First-principles data

## SnAg₂Te₂Se (Cmc2₁)
r2SCAN+rVV10 results
calculated density: 5.97 g/cc
E_compound − E_competing phases: 58 meV atom⁻¹
cohesive energy: 3.07 eV per atom

## Sr24MnHf3O32 (Pm-3m)
r2SCAN results
ΔH_f: -3.08 eV per atom